bare Ru(0001), RuO4 adsorbed on a full inhibitor layer of pyridine (bound by pyridine → pyridine*; 2.5 per nm²), less one molecule per cell,, 1.57 nm² cell, gas at 10 Pa by transition-state theory on r2SCAN+rVV10 (remark: not checked against measurements; with estimated vibrations) -> base-10 logarithm of the equilibrium fractional coverage of the intact adsorbate at 250 °C, without reactions 0.0
bare copper(111), bis(cyclopentadienyl)ruthenium adsorbed on a full inhibitor layer of acetic acid (bound by AcOH → C2H3O2* + ½ H2; 6.7 per nm²), 1.48 nm² periodic slab, gas held at 10 Pa by transition-state theory on optB88-vdW//r2SCAN+rVV10 (remark: not checked against measurements; with estimated vibrations) -> base-10 logarithm of the equilibrium fractional coverage of the intact adsorbate at 250 °C, without reactions -7.9
OH-terminated amorphous SiO<sub>2</sub> (4.1 OH nm⁻²), Mo(CO)6 adsorbed on a full inhibitor layer of 1,3-dimethylimidazol-2-ylidene (bound by IMe + H* → C5H9N2*; 0.7 per nm²), 1.45 nm² periodic slab, gas held at 10 Pa by transition-state theory on HSE06-D3(BJ)//r2SCAN+rVV10 (remark: not checked against measurements; one patch of a glass that a learned potential made; the slab has a lower form; with estimated vibrations) -> base-10 logarithm of the equilibrium fractional coverage of the intact adsorbate at 250 °C, without reactions -7.0
amorphous Si<sub>3</sub>N<sub>4</sub> with 4.3×10¹⁴ cm⁻² NH<sub>2</sub> and 4.3×10¹⁴ cm⁻² NH, (diisopropylamino)silane adsorbed, 1.16 nm² periodic slab, gas held at 10 Pa by transition-state theory on optB88-vdW//r2SCAN+rVV10 (remark: not checked against measurements; one patch of a glass that a learned potential made; the slab has a lower form) -> base-10 logarithm of the equilibrium fractional coverage of the intact adsorbate at 250 °C, without reactions -6.7
a-Al<sub>2</sub>O<sub>3</sub> with 7.2 F/nm², MoF6 adsorbed, 1.11 nm² periodic slab, gas held at 10 Pa by transition-state theory on rev-vdW-DF2//r2SCAN+rVV10 (remark: not checked against measurements; a lower, reacted state exists; includes a rearrangement of the surface; one patch of a glass that a learned potential made; the slab has a lower form) -> base-10 logarithm of the equilibrium fractional coverage of the intact adsorbate at 250 °C, without reactions 0.0
bare molybdenum(110), tetrakis(dimethylamido)hafnium adsorbed on a full inhibitor layer of trimethoxy(propyl)silane (bound by Si(nPr)(OMe)3 → SiC5H13O2* + CH2O* + ½ H2; 2.0 per nm²), 1.54 nm² periodic slab, gas held at 10 Pa by transition-state theory on optB88-vdW//r2SCAN+rVV10 (remark: not checked against measurements; with estimated vibrations) -> base-10 logarithm of the equilibrium fractional coverage of the intact adsorbate at 250 °C, without reactions -6.7
OH-terminated amorphous HfO<sub>2</sub> (6.7 OH nm⁻²), tetrakis(tert-butoxo)hafnium adsorbed on a full inhibitor layer of (dimethylamino)trimethylsilane (bound by SiMe3(NMe2) + H* → SiC3H9* + C2H7N; 2.5 per nm²), less one molecule per cell,, 1.19 nm² periodic slab, gas held at 10 Pa by transition-state theory on r2SCAN+rVV10 (remark: not checked against measurements; crowded by its periodic images; one patch of a glass that a learned potential made; with estimated vibrations) -> base-10 logarithm of the equilibrium fractional coverage of the intact adsorbate at 250 °C, without reactions -5.7
bare TiN(100), RuO4 adsorbed on a full inhibitor layer of 1,2,4-triazole (bound by triazole → C2H2N3* + ½ H2; 5.6 per nm²), less one molecule per cell,, 1.78 nm² cell, gas at 10 Pa by transition-state theory on rev-vdW-DF2//r2SCAN+rVV10 (remark: not checked against measurements; with estimated vibrations) -> base-10 logarithm of the equilibrium fractional coverage of the intact adsorbate at 250 °C, without reactions 0.0
bare tungsten(110), HfCl4 adsorbed on a full inhibitor layer of p-toluidine (bound by toluidine → C7H8N* + ½ H2; 2.0 per nm²), less one molecule per cell,, 1.48 nm² periodic slab, gas held at 10 Pa by transition-state theory on r2SCAN+rVV10 (remark: not checked against measurements; with estimated vibrations) -> base-10 logarithm of the equilibrium fractional coverage of the intact adsorbate at 250 °C, without reactions 0.0
Cu native-oxide surrogate, Cu<sub>2</sub>O(100) with 5.6 bridging OH per square nanometer, tetraisopropoxohafnium adsorbed, 1.43 nm² periodic slab, gas held at 10 Pa by transition-state theory on r2SCAN+rVV10 (remark: not checked against measurements; crowded by its periodic images; includes a rearrangement of the surface) -> base-10 logarithm of the equilibrium fractional coverage of the intact adsorbate at 250 °C, without reactions -0.6